Calculated properties

corundum-type Ga$_2$O$_3$, neutral vacant oxygen site, 40-atom simulation cell
functional: PBE
calculated widest gap near the Fermi level: 1.887 eV
calculated gap between filled and empty levels: 1.887 eV
experiment: undoped Ga2O3 (α, corundum, R-3c): band gap 5.1 eV

MoWSi$_4$ [C2/m, No. 12]
functional: r2SCAN
density of states within about 0.4 eV of the Fermi level: 0.101 states/eV per atom